Calculated properties

an O vacancy with added F near the interface of SiO2 on the polar faces of GaN, 1.2 Å into the amorphous SiO2 from interface 1, the Ga face, (0001), of GaN against SiO2 by hybrid DFT (HSE06) (remark: one site in one model; includes a wider rearrangement of the stack; not checked against measurements) -> F binding energy (positive if bound) relative to interstitial F 4.2 Å into amorphous SiO2, Fermi level at the CBM of GaN 1.59 eV
amorphous In-Ga-Zn oxide (In:Ga:Zn = 4:2:3), In atom (neighbours O at 2.13, 2.17, 2.17, 2.18 and 2.26 Å; H at 2.13 Å; nearest metal In at 2.92 Å; 2.03 Å from the defect) at an O vacancy holding one H (charge 0; as H on metal; the missing O was bonded to 3 In; nearest metals In at 2.0 Å, In at 2.0 Å, In at 2.3 Å, Zn at 2.8 Å and Zn at 3.0 Å) by HSE06 on r2SCAN geometries (remark: not checked against measurements; a learned potential made the glass; it may ionize in a larger cell; this method's Ga and In couplings were 30 to 70% too small in two measured radicals; the isotropic part lacks core polarization; this form is never the stable one in HSE06) -> isotropic hyperfine interaction with the indium-115 nucleus 166 MHz, ¹¹⁵In hyperfine coupling tensor principal component (smallest in magnitude) 152 MHz, second-strongest principal hyperfine coupling to the indium-115 nucleus 155 MHz, ¹¹⁵In hyperfine coupling tensor principal component (largest in magnitude) 191 MHz
cubic Y2O3 [Ia-3], Bi on Y's site, on the Y site with 6 O neighbours at a mean 2.28 Å, net spin 0 μB at charge -2 and 1 μB at charge -3, in a metastable form at charge -3 by HISS (remark: one charge is never the lowest (negative U); the host also self-traps holes; such values missed their lab check) -> full width at half maximum of the emission band at 0 K for hole capture at charge -3 0.51 eV
non-crystalline In-Ga oxide of metal composition In:Ga = 2:1, O atom (neighbours Ga at 1.86 Å (which has 4 O), Ga at 1.88 Å (4 O), In at 2.08 Å (5 O); 1.87 Å from the defect) at an O vacancy (charge +2; the missing O was bonded to 3 In and 1 Ga; nearest metals Ga at 2.1 Å, In at 2.4 Å, In at 2.6 Å, Ga at 3.2 Å and In at 3.3 Å), 1 eV broadening, energy scale calibrated to ZnO's measured peak by LAK with a full core hole on r2SCAN geometries (remark: not checked against measurements; a learned potential made the glass) -> O K-edge absorption intensity at the top of peak 1 of 2 (as a cross section) 1.21 Mb, O K-edge absorption cross section at the 2nd of 2 peaks 0.49 Mb
bare InP(110), gain peak (mostly the antisymmetric C-H stretch of CH3 bonded to Si) in the infrared difference spectrum (after less before, reacting groups only, field normal to the surface, 20 cm-1 line width) of the step SiMe3(NMe2) → SiMe3* + NMe2*, 1.5 nm² cell by r2SCAN+rVV10 (remark: not checked against measurements; the product may have lower forms) -> IR intensity gain per cell, expressed as a single line of equal peak height 10 km/mol
bare GaN(10-10) surface, Cl atom (bonded to Ta, and to Ga of the surface; one of 4 alike) of intact adsorbed TaCl5, coverage 1.01 per nm² by PBEsol ΔSCF on r2SCAN+rVV10 geometries (remark: its lab check passed, but had no case like this; partly dissociated, with a bond stretched by over 18%) -> binding energy Eb of the chlorine 2p3/2 level with respect to the vacuum level of the surface without adsorbates (calibrated to one measured line) 204.11 eV
shorted thin-film capacitor of wurtzite-structured Al0.67Sc0.33N(0001) with Ti-terminated TiN(111) as top and bottom electrodes, 8 cation planes thick, ordered alloy with zigzag chains of the rarer cation, rock-salt TiN strained to fit the film, abrupt single-domain model, with 1/3 H added for each outermost cation at its top interface, polarized toward the top interface by PBEsol on r2SCAN+rVV10 geometries (remark: not checked against measurements; the electrode is strained by up to 5.6%; includes any change in the interface's reconstruction) -> change in total energy upon H addition to the stoichiometric interface, vs. H2 at 0 K, uncorrected -1.08 eV per H added
corundum-type Ga2O3, Rh-on-Ga substitution (RhGa) by DD-RSH-CAM -> dNN(Rh–O) at q = +1 1.95 angstrom, displacement of Rh from the lattice site in charge state +1 0.13 angstrom, dNN(Rh–O) at q = 0 2.01 angstrom, displacement of Rh from the lattice site in charge state 0 0.14 angstrom, dNN(Rh–O) at q = -1 2.06 angstrom, displacement of Rh from the lattice site in charge state -1 0.07 angstrom
N2 adsorbed on θ-TaN(0001), with a full layer of NH in the places of the next N, coverage 1.12 per nm², intact by r2SCAN+rVV10 (remark: an idealized termination) -> Bader net charge on the adsorbed molecule or its fragments -0.02 e, Δφ upon adsorption 0.02 eV
hydroxyl-covered monoclinic ZrO2(001) with a bridging OH density of 7.5 × 10¹⁴ cm⁻², C atom (in C5H7O2; bonded to O and 2 C; one of 2 alike) of reacted acetylacetone (enol) (split into C5H7O2 (on Zr) and H (on O)), coverage 0.93 per nm² by r2SCAN ΔSCF on r2SCAN+rVV10 geometries (remark: its lab check passed, but had no case like this; other products may be lower) -> binding energy Eb of the carbon 1s level with respect to the vacuum level of the surface without adsorbates (calibrated to one measured line) 291.75 eV
bare rutile SnO2(110), ordered monolayer of the sulfonic acid C18H38O3S (R-SO3H → RSO3* + H*, R = octadecyl, H* on a surface anion) by BEEF-vdW on rev-vdW-DF2 geometries (remark: not checked against measurements; sensitive to the slab's thickness; a small difference, which magnifies errors; at one density or more, not every molecule is bonded to the surface) -> differential reaction energy per molecule from 3.11 to 4.66 molecules/nm² (negative = favorable) -1.8 eV
the gas-phase dissociative ionization e⁻ + La(OAc)3 → La(OAc)2 + OAc⁺ (rearranged) + 2 e⁻ by PBE0-D3(BJ)//ωB97X-D3(BJ) (remark: not checked against measurements) -> thermochemical threshold Eth(0 K) 13.59 eV
ordered Hf0.5Zr0.5O2 [Pc], C-Ta pair (CO–TaHf), polar orthorhombic phase, Hf and Zr in alternate (001) planes, charge -3, on the O site with 2 Hf at 2.13 to 2.25 Å and 2 Zr at 2.13 to 2.26 Å, atom: O with 1 Hf at 2.05 Å, 1 Ta at 2.13 Å, 2 Zr at 2.18 to 2.44 Å and 3 O at 2.46 to 2.56 Å, 2.1 Å from the defect by r2SCAN ΔSCF (remark: such values missed their lab check) -> O 1s core-level shift relative to the same site in the perfect crystal -0.31 eV, O 1s core-level binding energy shift relative to the average over O sites in the perfect crystal -0.53 eV, initial-state contribution to the O 1s core-level shift relative to the same site in the perfect crystal -0.08 eV, ΔEB(O 1s) due to final-state effects (vs. the same site in the pristine host) -0.23 eV
polar orthorhombic (Pca21) ZrO2 with Sn on 6.25% of the cation sites, (111) film at 0% biaxial strain, one quasi-random Zr30Sn2O64 cell by HSE06 on r2SCAN+rVV10 geometries (remark: not checked against measurements) -> calculated band gap (counting any defect levels) 5.3 eV
monoclinic HfO2, space group P21/c, with Mg on 3.12% and Nb on 6.25% of cation sites, stress-free, one quasi-random Hf29Nb2MgO64 cell by DFT (r2SCAN) -> mean strain-clamped static permittivity, electronic plus ionic 18.6, lowest principal static κ at fixed strain 15.2, intermediate principal component of the static permittivity tensor (clamped) 19.4, greatest principal value of the static relative permittivity tensor at zero strain change 21.3
HfSiO4 [I41/amd], Al-vacancy pair (AlSi–VO), charge +1, Cs symmetry, local vibrational mode: the 2nd highest of 2, mostly of atoms other than the defect's Al, in a phonon gap by DFT (r2SCAN) -> squared amplitude of the normalised mass-weighted eigenvector on one O atom at a distance of 1.70 Å from the defect Al 0.43, kinetic energy distribution (KED) fraction for the more strongly contributing of 2 O atoms located 1.71 Å from the defect Al 0.24, fractional contribution to the mode's kinetic energy from the smaller contributor of 2 oxygen atoms 1.71 Å from the defect's aluminum 0.11, fraction of the mode's kinetic energy localized on the defect's Al atom 0.07, squared amplitude of the normalised mass-weighted eigenvector on one O atom at a distance of 2.01 Å from the defect Al 0.03
CH3Cl(a) → CH3(a) + Cl(a) on HfN(100)-Hf/N by rev-vdW-DF2 -> C–Cl distance in the transition state, breaking bond 2.10 angstrom, magnitude of the TS imaginary frequency with the slab atoms held fixed 232 cm^-1, net adsorbate charge at the transition state from Bader analysis -0.42 e, ZPVE correction to the forward barrier height -0.07 eV
non-crystalline Ga-Zn oxide of metal composition Ga:Zn = 5:1, Zn atom (bonded to 4 O; to 5 O without the defect; 3.13 Å from the defect) at an O vacancy holding one H (charge +1; as H on metal; the missing O was bonded to 3 Ga; nearest metals Ga at 1.8 Å, Ga at 2.3 Å, Ga at 3.1 Å, Zn at 3.1 Å and Ga at 3.5 Å) by DFT (r2SCAN) (remark: not checked against measurements; a learned potential made the glass; without the cell's charged background, about 0.2 eV higher per unit of positive charge; with the core hole its sign may differ) -> initial-state contribution to the Zn 1s binding energy shift from the average over Zn atoms in the defect-free film 0.08 eV, defect-induced initial-state shift in the Zn 1s binding energy of the same atom 0.17 eV
hydroxylated monoclinic HfO2(-111), with 2.3 terminal OH and 2.3 bridging OH per nm², band of the bend of OH bonded to two Hf (the 3rd highest in wavenumber of 3 such; one mode per cell) at the reacting site after the step O-H* + Si2Cl6 → O-Si(SiCl3)Cl2* + HCl (SiCl3 = trichlorosilyl), 1.3 nm² cell by rev-vdW-DF2 (remark: such values missed their lab check in r2SCAN+rVV10; the product may have lower forms; less sure, as it couples to atoms that were held) -> harmonic frequency ω 830 cm^-1
monolayer H-MoTe2 on a monolayer of polar CuBiP2S6, √3×√3 on 1×1 cells, rotated by 30°, the polar layer strained to fit, the polar layer's dipole away from H-MoTe2, which lies on its side without the Cu by HSE06 on r2SCAN+rVV10 geometries (remark: not checked against measurements) -> calculated band gap 1.4 eV
non-crystalline Ga-Zn oxide of metal composition Ga:Zn = 1:2, O atom (bonded to 3 Ga; 2.61 Å from the defect) at an O vacancy holding one H (charge -1; as H on metal; the missing O was bonded to 1 Ga and 2 Zn; nearest metals Zn at 1.5 Å, Ga at 1.6 Å, Zn at 1.9 Å, Ga at 3.2 Å and Zn at 3.2 Å) by DFT (r2SCAN) (remark: not checked against measurements; a learned potential made the glass; metals trap two of the electrons, and in HSE06 such forms are almost never as stable as charge +1; without the cell's charged background, about 0.2 eV higher per unit of positive charge; with the core hole its sign may differ) -> initial-state contribution to the O 1s binding energy shift from the average over O atoms in the defect-free film 0.17 eV, defect-induced initial-state shift in the O 1s binding energy of the same atom -0.17 eV
free-standing wurtzite (P6_3mc) AlN(10-10) slab with 6 cation layers, 3×2 cell, bare, doped with 1 La for Al per 92 Å² cell, dopants in the outermost cation layer by r2SCAN+rVV10 (remark: this method missed its lab check) -> La segregation energy with respect to the middle of the slab (negative values favour segregation) -4.327 eV per La
MgO [Fm-3m], C-on-O substitution (CO), net spin 0 μB at charge +6 and 1 μB at charge +5 by DD-r2SCAN (remark: it has rearranged away from the named sites; one charge is never the lowest (negative U); an unsure charge correction) -> charge-state transition level (+6/+5) referenced to the VBM 1.03 eV, charge-state transition level (+6/+5) under the CBM 7.59 eV
the reaction MoH2Cp2* + O* → MoH2(cyclo[CCHCHCHCH])(Cp)* + OH* on Mo(110) precovered with 11.4 O per nm², 1.75 nm² cell by harmonic transition-state theory on RPBE//rev-vdW-DF2 (remark: an adsorbate's ring lies on the surface, and has nearly left its metal; the layer rearranges into a lower form than its reference; the layer has a lower arrangement that the search missed; the barrier may be far too high, as the path may not begin at the reactant's lowest pose; the layer rearranges into a higher form than its reference, and a lower one may exist; may be too fast, as any rise to the separated fragments isn't counted) -> 200 °C forward rate constant per site at unit coverages, log10(k/s⁻¹) -3.2, 300 °C forward rate constant per site at unit coverages, log10(k/s⁻¹) -0.2, 400 °C forward rate constant per site at unit coverages, log10(k/s⁻¹) 1.9
cubic GaP, N-H pair (N_P–H_i), charge 0, C3v symmetry, local vibrational mode: the highest of 4, mainly a stretch of N-H by RPBE at r2SCAN's lattice -> vibrational wavenumber in the harmonic approximation using a cell with 64 sites and a single k point 2829 cm^-1
2H-AlN, Pt-on-Al substitution (PtAl), charge +1, spin 1, about C3v symmetry, nucleus: Al with 4 N at 1.87 to 1.89 Å, 3.18 Å from the atom with the most spin, mean of 6 alike by hybrid DFT (HSE06) (remark: the isotropic part lacks core polarization) -> isotropic hyperfine parameter a for ²⁷Al 2.70 MHz, b(²⁷Al) = (A∥ − A_iso)/2 0.86 MHz
diamond cubic Si, S-H pair (S_Si–H_i), charge 0, spin 1/2, about C3v symmetry, nucleus: Si with 4 Si at 2.35 to 2.36 Å, 5.88 Å from the atom with the most spin, mean of 3 alike by hybrid DFT (HSE06) (remark: the cell is far too small for this state) -> local spin population from Voronoi analysis 0.004 electrons, Ns↑ − Ns↓ in the atom's PAW sphere 0.002 electrons, integrated p spin density inside the atomic PAW sphere 0.001 electrons
substrate-free TiO2 film (tetragonal rutile, P42/mnm) with (110) orientation and 6 layers of cations, 2×1 cell, bare, doped with 1 Ge for Ti per 38 Å² cell, dopants in the middle layers by one-shot HSE06 on r2SCAN+rVV10 orbitals and geometries (remark: not checked against measurements) -> solution energy (taking up rutile GeO2 and giving off rutile TiO2) 0.350 eV per Ge
amorphous In2O3, O atom (bonded to 4 In; 3.04 Å from the defect) (the lower in shift of 2 such) at an O vacancy holding one H (charge +1; as H on metal; the missing O was bonded to 4 In; nearest metals In at 2.0 Å, In at 2.4 Å, In at 2.5 Å, In at 2.6 Å and In at 3.4 Å) by DFT (r2SCAN) (remark: not checked against measurements; a learned potential made the glass; without the cell's charged background, about 0.2 eV higher per unit of positive charge; with the core hole its sign may differ) -> initial-state contribution to the O 1s binding energy shift from the average over O atoms in the defect-free film 0.08 eV, defect-induced initial-state shift in the O 1s binding energy of the same atom 0.16 eV
amorphous In-Ga-Zn oxide (In:Ga:Zn = 5:1:6), In atom (with a share of the trapped electrons; neighbours O at 2.20, 2.20, 2.21 and 2.60 Å; nearest metal In at 3.06 Å; 1.67 Å from the defect) at an O vacancy (charge 0; the missing O was bonded to 2 In and 2 Zn; nearest metals In at 1.7 Å, Zn at 1.7 Å, In at 2.4 Å, Zn at 2.7 Å and Zn at 3.1 Å) by r2SCAN ΔSCF (remark: not checked against measurements; a learned potential made the glass) -> In 3d chemical shift in binding energy, referenced to the average of all In sites in the defect-free film -0.39 eV
shorted ferroelectric capacitor with P4mm PbZr0.5Ti0.5O3(001) meeting the terminal Rh plane of RhAl(001) at both interfaces, 17 cation planes thick, ending in (Zr,Ti)O2, ordered alloy, CsCl-type RhAl strained to fit the film, abrupt single-domain model by LDA on r2SCAN+rVV10 geometries (remark: the same calculation in HSE06 missed its lab check; the electrode is strained by up to 5.2%; carriers spilled into the film in r2SCAN+rVV10, so barriers and fields reflect a pinned band edge, not the interface) -> Schottky barrier for electrons ΦBn (P away from the contact) 1.10 eV, φBn at the interface where P points from the film into the electrode -0.20 eV, φBp at the interface where P points from the electrode into the film 1.26 eV, depth of the valence-band maximum below the electrode Fermi level (P toward the interface) 2.56 eV
NiSi [Pnma], As-N pair (As on Si's site and N off-centre on a vacant Ni site), MnP type structure, 96-site supercell, 3.21 Å apart, on lattice sites 3.93 Å apart, sharing 1 host neighbour, N beside 3 Si and 1 Ni by DFT (r2SCAN) -> shortest nitrogen-silicon distance 1.80 angstrom, displacement of N from the ideal lattice site 1.04 angstrom